Calculated properties

formula; system; functional; remark; result
OH-terminated α-cristobalite SiO₂(101), 4.9 single SiOH/nm²; "reaction O-Mg(C5H5)* + H2O → O-Mg(OH)* + CpH (co-reactant's ligand exchange; following O-H* + MgCp2 → O-Mg(C5H5)* + CpH; the grafted Mg is bonded to one O and one OH of the surface), surface cell area 1.63 nm²"; transition-state theory on ωB97M-V//r2SCAN+rVV10 with a CCSD(T) cluster correction; "r2SCAN+rVV10 missed its lab check on barriers; the products lie above the transition state"; "decadic logarithm of the rate per available site in 1/s, from the gas phase over the barrier, at 1 Torr and 200 °C 3.6; decadic logarithm of the rate per available site in 1/s, from the gas phase over the barrier, at 1 Torr and 300 °C 3.3; decadic logarithm of the rate per available site in 1/s, from the gas phase over the barrier, at 1 Torr and 400 °C 3.1; log10 k_ads→TS (k in s⁻¹) at 100 °C 2.9; log10 k_ads→TS (k in s⁻¹) at 200 °C 5.0; log10 k_ads→TS (k in s⁻¹) at 300 °C 6.4"
H-covered 4H-SiC(000-1); reaction CH3(g) + H* → CH4(g) (abstraction by a radical) at a surface C atom, 0.98 nm² cell; transition-state theory on ωB97M-V//r2SCAN+rVV10 with a CCSD(T) cluster correction; r2SCAN+rVV10 missed its lab check on barriers; "decadic logarithm of the rate per available site in 1/s, from the gas phase over the barrier, at 1 Torr and 1100 °C 3.0; decadic logarithm of the rate per available site in 1/s, from the gas phase over the barrier, at 1 Torr and 1350 °C 3.3; decadic logarithm of the rate per available site in 1/s, from the gas phase over the barrier, at 1 Torr and 1600 °C 3.5"
biaxially strained (+1.5%) clean Ge(001)-(2×1); reaction GeH4(g) → GeH3* + H* (dissociative adsorption) at the two atoms of one dimer (bare Ge and bare Ge), surface cell area 2.64 nm²; transition-state theory on r2SCAN+rVV10; this method missed its lab check on barriers; "decadic logarithm of the rate per available site in 1/s, from the gas phase over the barrier, at 1 Torr and 300 °C 1.2; decadic logarithm of the rate per available site in 1/s, from the gas phase over the barrier, at 1 Torr and 400 °C 1.4; decadic logarithm of the rate per available site in 1/s, from the gas phase over the barrier, at 1 Torr and 500 °C 1.7; log10 k_ads→TS (k in s⁻¹) at 300 °C 7.5; log10 k_ads→TS (k in s⁻¹) at 400 °C 8.2; log10 k_ads→TS (k in s⁻¹) at 500 °C 8.7"
a-Al₂O₃ surface, F surface density 7.2 nm⁻²; ligand transfer F* + SiHCl(CH3)2 → H* + SiFCl(CH3)2, which hands H to a top Al atom (originally bonded to 2 O and 2 F), surface unit cell of 1.11 nm²; transition-state theory on r2SCAN+rVV10; "this method missed its lab check on barriers; one patch of a glass that a learned potential made; the barrier may be largely the molecule's release from another site; the surface is metastable, as it has a lower form"; "log10 of the rate in s⁻¹ at which a free site reacts over the barrier with the gas at 1 Torr, 150 °C -4.6; log10 of the rate in s⁻¹ at which a free site reacts over the barrier with the gas at 1 Torr, 250 °C -3.7; log10 of the rate in s⁻¹ at which a free site reacts over the barrier with the gas at 1 Torr, 350 °C -3.1; log10 k_ads→TS (s⁻¹) at 150 °C, adsorbed state as reactant -1.7; log10 k_ads→TS (s⁻¹) at 250 °C, adsorbed state as reactant 1.0; log10 k_ads→TS (s⁻¹) at 350 °C, adsorbed state as reactant 2.8"
OH- and H-covered (101̄0) face of AlN (one OH on each topmost aluminum, one H on each topmost nitrogen); etch step *Al + *OH + HCl(g) → *Al-Cl + H2O(g) (HCl turning OH into H2O), 0.93 nm² supercell; transition-state theory on rev-vdW-DF2//r2SCAN+rVV10; "not checked against measurements; a higher saddle may lie on the way; the saddle covers only a later part of the step; the surface is metastable, as it has a lower form"; "log base 10 of the number of barrier crossings per second per open site from the gas at 25 °C and 1 Torr 1.1; log base 10 of the number of barrier crossings per second per open site from the gas at 250 °C and 1 Torr 1.4; log base 10 of the number of barrier crossings per second per open site from the gas at 600 °C and 1 Torr 1.6; log10(k/s⁻¹) for barrier crossing from the start of the reaction path at 25 °C 1.8; log10(k/s⁻¹) for barrier crossing from the start of the reaction path at 250 °C 6.5; log10(k/s⁻¹) for barrier crossing from the start of the reaction path at 600 °C 9.1"
(110)-oriented silicon in which every top surface atom carries one H atom; "etch step Cl2(g) → Cl (on a further H) + Cl (on the site's own Si and its neighbour Si), with the surface's Si-Si (the named bond) and Si-H parted, which frees HCl (the first reaction of Cl2 near the Si-Si chain bond of (*Si)(*SiH)SiCl2; once the site has reacted with 1 HCl), 1.25 nm² supercell"; transition-state theory on HSE06-D3(BJ)//r2SCAN+rVV10; "r2SCAN+rVV10 missed its lab check on barriers; another bond may react more easily"; "log base 10 of the number of barrier crossings per second per open site from the gas at 25 °C and 1 Torr -3.7; log base 10 of the number of barrier crossings per second per open site from the gas at 250 °C and 1 Torr -1.0; log base 10 of the number of barrier crossings per second per open site from the gas at 600 °C and 1 Torr 0.6; log10 of the elementary-step rate constant in s⁻¹ from the adsorbed state at T = 25 °C 2.3; log10 of the elementary-step rate constant in s⁻¹ from the adsorbed state at T = 250 °C 6.5; log10 of the elementary-step rate constant in s⁻¹ from the adsorbed state at T = 600 °C 8.8"
otherwise H-saturated Si(001)(2×1); "reaction PH3(g) → PH2* + H* (dissociative adsorption; PH2 goes to the Si atom and H to the Ge atom) at the two atoms of one dimer (bare Si and bare Ge), surface cell area 2.36 nm²"; transition-state theory on rev-vdW-DF2//r2SCAN+rVV10; r2SCAN+rVV10 missed its lab check on barriers; "decadic logarithm of the rate per available site in 1/s, from the gas phase over the barrier, at 1 Torr and 400 °C 4.3; decadic logarithm of the rate per available site in 1/s, from the gas phase over the barrier, at 1 Torr and 600 °C 3.9; decadic logarithm of the rate per available site in 1/s, from the gas phase over the barrier, at 1 Torr and 800 °C 3.7; decadic logarithm of the rate per available site in 1/s, from the gas phase over the barrier, at 1 Torr and 1000 °C 3.5; log10 k_ads→TS (k in s⁻¹) at 400 °C 7.6; log10 k_ads→TS (k in s⁻¹) at 600 °C 8.7"
hydrogen-covered GaN(0001); reaction InCH3(g) + H* → InH(CH3)* (insertion in a surface bond) at a surface Ga atom, θ_H = 0.75 ML, cell area 1.05 nm²; transition-state theory on HSE06-D3(BJ)//r2SCAN+rVV10; not checked against measurements; "decadic logarithm of the rate per available site in 1/s, from the gas phase over the barrier, at 1 Torr and 1100 °C 4.4; log10 k_ads→TS (k in s⁻¹) at 700 °C 4.0; log10 k_ads→TS (k in s⁻¹) at 900 °C 5.5; log10 k_ads→TS (k in s⁻¹) at 1100 °C 6.6"
bare tetragonal SrTiO3(001), SrO-ended; etch step CH3Cl(g) → CH3 (on 1 O and 1 Sr) + Cl (on 2 Sr) (CH3Cl breaking its C-Cl bond), 1.21 nm² cell; transition-state theory on RPBE//r2SCAN+rVV10; not checked against measurements; "log10 of the rate in s⁻¹ at which a free site reacts over the barrier with the gas at 1 Torr, 25 °C -18.1; log10 of the rate in s⁻¹ at which a free site reacts over the barrier with the gas at 1 Torr, 250 °C -9.5; log10 of the rate in s⁻¹ at which a free site reacts over the barrier with the gas at 1 Torr, 600 °C -4.6"
otherwise H-covered Ge(001)-2×1; "reaction SiH4(g) → SiH3* + H* (dissociative adsorption; SiH3 goes to the Ge atom and H to the Sn atom) at the two atoms of one dimer (bare Ge and bare Sn), 2.56 nm² cell"; transition-state theory on r2SCAN+rVV10; this method missed its lab check on barriers; "decadic logarithm of the rate per available site in 1/s, from the gas phase over the barrier, at 1 Torr and 300 °C -6.9; decadic logarithm of the rate per available site in 1/s, from the gas phase over the barrier, at 1 Torr and 400 °C -5.5; decadic logarithm of the rate per available site in 1/s, from the gas phase over the barrier, at 1 Torr and 500 °C -4.3; log10 k_ads→TS (k in s⁻¹) at 300 °C -0.2; log10 k_ads→TS (k in s⁻¹) at 400 °C 1.6; log10 k_ads→TS (k in s⁻¹) at 500 °C 2.9"
β-Si3N4(0001) with 6.0 NH2 and 6.0 NH per nm²; "reaction N-InMe2* + NH3 → N-InMe(NH2)* + CH4 (co-reactant's ligand exchange; following N-H* + InMe3 → N-InMe2* + CH4; the grafted In is bonded to one N and two NH2 of the surface), 1.50 nm² cell"; transition-state theory on rev-vdW-DF2//r2SCAN+rVV10; r2SCAN+rVV10 missed its lab check on barriers; "decadic logarithm of the rate per available site in 1/s, from the gas phase over the barrier, at 1 Torr and 100 °C -9.2; decadic logarithm of the rate per available site in 1/s, from the gas phase over the barrier, at 1 Torr and 200 °C -6.7; decadic logarithm of the rate per available site in 1/s, from the gas phase over the barrier, at 1 Torr and 300 °C -5.1; decadic logarithm of the rate per available site in 1/s, from the gas phase over the barrier, at 1 Torr and 400 °C -3.9; log10 k_ads→TS (k in s⁻¹) at 100 °C -3.4; log10 k_ads→TS (k in s⁻¹) at 200 °C -0.1"